crystal, case, theory, result
the reactant complex of the gas-phase protolysis Ga(CH3)3 + PH3 → Ga(CH3)2(PH2) + CH4, singlet, ωB97X-D3(BJ), "ΔS(298 K, 1 bar) relative to separated reactants -138.8 J/(mol K); sum of Hirshfeld charges on the atoms of the first reactant -0.24 e"
post-reaction complex of the ligand exchange Ta(CH3O)5 + Si2H6 → TaH(CH3O)4 + CH3OSiH2SiH3 in the gas phase, multiplicity: singlet, ωB97X-D3(BJ), "ΔS(298 K, 1 bar) relative to separated reactants -186.9 J/(mol K); sum of Hirshfeld charges on the atoms of the first reactant 0.03 e"
the reactant complex of the gas-phase oxidative addition Ru(CH3)Cp(CO) + H2O → RuH(CH3)Cp(OH)(CO), singlet, ωB97X-D3(BJ), "ΔS(298 K, 1 bar) relative to separated reactants -146.7 J/(mol K); sum of Hirshfeld charges on the atoms of the first reactant -0.17 e"
product complex of the gas-phase ligand exchange BBr3 + Al(N(CH3)2)3 → BBr2N(CH3)2 + Al(N(CH3)2)2Br, multiplicity: singlet, ωB97X-D3(BJ), "ΔS(298 K, 1 bar) relative to separated reactants -221.1 J/(mol K); length of the additional B-N bond between the two reactants 1.60 Å; Mayer bond order of the extra boron–nitrogen bond connecting the two reactant fragments 0.88; sum of Hirshfeld charges on the atoms of the first reactant -0.36 e"
intermediate of the gas-phase ligand exchange Mo((CH3)3CN)2(N(CH3)2)2 + AlH3 → MoH((CH3)3CN)2(N(CH3)2) + AlH2(N(CH3)2), "singlet, with both the reactant and the product bonds", ωB97X-D3(BJ), "ΔS(298 K, 1 bar) relative to separated reactants -175.4 J/(mol K); length of the additional Mo-Al bond between the two reactants 2.89 Å; Mayer bond order of the extra molybdenum–aluminum bond connecting the two reactant fragments 0.22; sum of Hirshfeld charges on the atoms of the first reactant 0.17 e"
prereaction complex for gas-phase formation of Hf(CH3O)(NH2)3 and CH3OH from Hf(CH3O)2(NH2)2 and NH3 by protonolysis, multiplicity: singlet, ωB97X-D3(BJ), "ΔS(298 K, 1 bar) relative to separated reactants -145.5 J/(mol K); sum of Hirshfeld charges on the atoms of the first reactant -0.26 e"
pre-reaction adduct of Nb(N(CH3)2)5 and H2O2 on the gas-phase protolysis path yielding Nb(N(CH3)2)4(OOH) + HN(CH3)2, multiplicity: singlet, ωB97X-D3(BJ), "ΔS(298 K, 1 bar) relative to separated reactants -180.4 J/(mol K); sum of Hirshfeld charges on the atoms of the first reactant -0.04 e"
intermediate of the gas-phase ligand exchange Co(Me-amd)2 + BH3 → CoH(Me-amd) + BH2N(C(CH3)(NCH3))(CH3), "quartet, with both the old and the new bonds; Me-amd: N,N'-dimethylacetamidinate", ωB97X-D3(BJ), "ΔS(298 K, 1 bar) relative to separated reactants -169.7 J/(mol K); length of the additional Co-B bond between the two reactants 2.21 Å; Mayer bond order of the extra cobalt–boron bond connecting the two reactant fragments 0.37; length of the additional Co-H bond between the two reactants 1.85 Å; Mayer bond order of the extra cobalt–hydrogen bond connecting the two reactant fragments 0.28; sum of Hirshfeld charges on the atoms of the first reactant 0.22 e"
product complex of the gas-phase abstraction Pt(CH3)2(cod) + F → Pt(cyclo[CH2CH2CHCHCH2CHCHCH])(CH3)2 + HF, "doublet; cod: 1,5-cyclooctadiene", ωB97X-D3(BJ), "ΔS(298 K, 1 bar) relative to separated reactants -91.8 J/(mol K); sum of Hirshfeld charges on the atoms of the first reactant 0.24 e; total spin population on the atoms of the first reactant 1.00"
prereaction complex for gas-phase formation of Ti(OH)2F2 and HF from Ti(OH)F3 and H2O by protonolysis, multiplicity: singlet, ωB97X-D3(BJ), "ΔS(298 K, 1 bar) relative to separated reactants -146.8 J/(mol K); sum of Hirshfeld charges on the atoms of the first reactant -0.21 e"
the product complex of the gas-phase silylation NbH3Cp2 + SiH4 → NbH3(SiH3)Cp + CpH, singlet, ωB97X-D3(BJ), "ΔS(298 K, 1 bar) relative to separated reactants -149.7 J/(mol K); length of the additional C-Si bond between the two reactants 2.80 Å; Mayer bond order of the extra carbon–silicon bond connecting the two reactant fragments 0.14; r(H-Si) for the shorter additional inter-reactant bond 1.71 Å; bond order (Mayer) of the shorter extra hydrogen–silicon bond joining the two reactants 0.42; hydrogen–silicon interatomic distance (longer additional reactant–reactant bond) 1.72 Å"
product complex of the gas-phase protolysis RhCp(CO)2 + CH3CH2OH → Rh(CH3CH2O)(CO)2 + CpH, multiplicity: singlet, ωB97X-D3(BJ), "ΔS(298 K, 1 bar) relative to separated reactants -170.4 J/(mol K); sum of Hirshfeld charges on the atoms of the first reactant 0.27 e"